{"formula": "BH2Br adsorbed on Mo(321)", "xc": "r²SCAN+rVV10//rev-vdW-DF2", "remark": "the same calculation in rev-vdW-DF2 missed its lab check; some starts fell apart, so it may be short-lived", "adsorption energy ΔE_ads (exothermic negative) [eV]": -3.22, "ΔE_f (vs. BH3(g), HBr(g), H2(g)) [eV]": -4.06}